Calculations on the band of the symmetric B-H stretch of BH2 bonded to Si (one mode per cell) at the reacting site after the step BH3(g) → BH2* + H* (at an adatom and the nearest rest atom (bare Si and bare Si)) on clean Si(111)-2×2 with adatoms (1.5 nm² cell) with GGA-PBEsol (remark: the product may have lower forms) yield a ⟨d⟩ of the stretching bonds of 1.207 Å.
Calculations on the band of the O-H stretch of OH bonded to Si (3 modes per cell) at the reacting site before the step O-H* + SiMe3Cl → O-SiMe2Cl* + CH4 on alpha-cristobalite SiO2 (101) surface carrying 4.9 × 10¹⁴ single silanols/cm² (1.6 nm² cell) with rev-vdW-DF2 yield a ⟨d⟩ of the stretching bonds of 0.976 Å.
With r²SCAN+rVV10, we obtain for the band of the Si-N stretch of NH2 bonded to Si (mixed with the motion of the slab's own bonds; 3 modes per cell) on (10-10)-oriented β-Si3N4 with 4.5 NH2 and 4.5 NH surface species per nm² (1.3 nm² cell) a ⟨d⟩ of the stretching bonds of 1.729 Å, a k_∥ (Cartesian, interatomic, along the bond) of 19.8 eV/Å² and a contribution of the assigned motion to the band of 52 %.